DFT results

Crystal	Symmetry	Case	Functional	Remark	Formation energy per atom [eV atom⁻¹]	lab value
Sc4P2Se3	C2/m	-	revTPSS	doubtful: it includes the strain energy of another functional's geometry	-1.53	-
ScAl2Ga6	P6/mmm	-	r2SCAN	-	-0.06	-
AgAlSeSO₈	C2/m	ordered C2/m structure with 100% unlike-atom pairs	MACE-MPA-0+D3(BJ) (machine-learned potential)	-	-1.51	-
CdBe₃S₃Se	Pmm2	-	PET-OMAD-S (machine-learned potential)	-	-0.87	-
ZrTa3C2	C2/m	-	r2SCAN	-	-0.68	-
MoRhNiAg	P4mm	-	optPBE-vdW	doubtful: it includes the strain energy of another functional's geometry	0.24	-
HfRhPdZn	I4̄m2	-	HSE06	doubtful: it includes the strain energy of another functional's geometry	-0.93	-
Sn₂PtSe₆	C2/m	-	rev-vdW-DF2	-	-0.37	-
NbSnPt₂S₈	C2/m	-	r2SCAN+rVV10	-	-0.68	-
Sr₄Sc₂C	I4₁/amd	-	MS-PBEl	doubtful: it includes the strain energy of another functional's geometry	0.53	-
TaTi₃Bi₂P₂	P3m1	-	PBEsol	-	-0.70	-
CrAgNi₂	F222	-	r2SCAN	doubtful: it includes the strain energy of another functional's geometry	0.26	-
Sc₆Pd₂Ga₃Sn	I4mm	-	r2SCAN-L	doubtful: it includes the strain energy of another functional's geometry	-0.65	-
ErAlB₂O₆	R3̄	-	PBEsol	-	-2.96	-
La₃SiN	Cmcm	-	PBEsol	-	-0.88	-
CaLaFe4Pb4	P4/mmm	-	SevenNet-0 (machine-learned potential)	-	0.16	-
K₂HgSiTe₄	P4/nbm	ordered P4̄2m structure with 100% unlike-atom pairs	HSE06	-	-0.62	-
CaZrSO₆	P312	-	PBEsol	-	-2.28	-
VZrS₂Se₂	C2/m	-	rev-vdW-DF2	-	-1.14	-
triclinic CaGe₂O₅	-	-	vdW-DF2	doubtful: it includes the strain energy of another functional's geometry	-2.14	-
LiLu₂NbO₆	P2₁/c	-	r2SCAN	-	-3.31	-
AgGaSeSO8	C2/m	C2/m order with 0% unlike pairs	r2SCAN	-	-1.19	-
rutile TiO₂	P4₂/mnm	-	SevenNet-0+D3(BJ) (machine-learned potential)	-	-3.09	formation enthalpy = -218 kcal/mol, or -3.151 eV/atom (rutile, 298 K)
C₁₄H₄Cl₆N₄	P1̄	-	optPBE-vdW	-	-0.07	-